Calculated properties

Calculations on orthorhombic CrMnAs₂ in Pmn2₁ with MACE-MPA-0 (machine-learned potential) yield a ΔEf of -0.25 eV atom⁻¹.
Calculations on tetragonal MoMn₂Al₅ in I4/mmm (uniaxially strained by -4.5% along [100]) with HSEsol yield a density of electronic states g(E) within roughly 0.2 eV on either side of the Fermi level of 0.306 states/eV per atom, a spin polarization around the Fermi energy of -13.33 %, a max. atomic spin moment ms of 3.550 μB, an elastic strain energy of 13.69 meV/atom and a uniaxial tensile stress (negative in compression) of -6.226 GPa.
With PBEsol, we obtain for rhombohedral Sn₃Zn₂Te₅ in R3̄m a density of electronic states g(E) within roughly 0.2 eV on either side of the Fermi level of 0.188 states/eV per atom.
Calculations on monoclinic ordered Sn₀.₅Ge₀.₅Se in C2 with optB88-vdW (remark: doubtful: it includes the strain energy of another functional's geometry) yield a ΔEf of -0.38 eV atom⁻¹.
With PBEsol, we obtain for orthorhombic CoPt₆Ni₅ in Immm a V/N of 12.8 Å³ per atom.
Calculations on orthorhombic IrCo₆Ag₅ in Cmmm with r²SCAN+rVV10 yield a calculated Eg of 0.00 eV.
Calculations on tetragonal Au₂SnSb in P4/mmm (+1.6% axial strain along [110] at fixed cross-section) with PBEsol yield a density of electronic states g(E) within roughly 0.2 eV on either side of the Fermi level of 0.447 states/eV per atom, an average Fermi velocity of 11.31 10⁵ m/s, an elastic strain energy of 3.350 meV/atom and a uniaxial tensile stress (negative in compression) of 2.847 GPa.
Calculations on MgS in F-43m with evGW@r²SCAN yield a calculated Eg of 6.06 eV.
With PET-OMat-S (machine-learned potential), we obtain for orthorhombic MgAl₂Se₄ in Ima2 (ordered, space group Ima2) a V/N of 25.7 Å³ per atom.
Calculations on CaCoZn3 in Pm-3m with SevenNet-l3i5 (machine-learned potential) yield an incompressibility of 65 GPa.
With r2SCAN, we obtain for tetragonal ordered Si₀.₅Ge₀.₅O₂ in I4̄ (shear strain of +1.8% between the [100] and [001] directions) an elastic strain energy of 0.432 meV/atom and a shear stress σs of 0.397 GPa.
Calculations on 1T-silicon ditelluride with LDA+SOC yield a V/N of 25.9 Å³ per atom.
Calculations on orthorhombic ordered In₀.₂₅Al₀.₇₅P₀.₂₅Sb₀.₇₅ in Pmm2 with PBEsol yield a length of lattice vector a of 4.296 angstrom, a lattice parameter b of 4.297 angstrom, a lattice parameter c of 12.14 angstrom, a density ρ of 4.388 g/cm3 and an avg. NN distance rNN of 2.596 angstrom.
With PBEsol, we obtain for tetragonal CrPt₆Pb in P4/mmm a V/N of 15.6 Å³ per atom.
Calculations on In2Ga4SeS5 in Cm with SevenNet-l3i5+D3(BJ) (machine-learned potential) yield a ΔEf of -0.64 eV atom⁻¹.
With HSE06+D3, we obtain for trigonal Hf₂ZrSn₂Se₁₀ in P3̄m1 (under biaxial strain of +2% in the (0001) plane) a calculated Eg of 1.23 eV.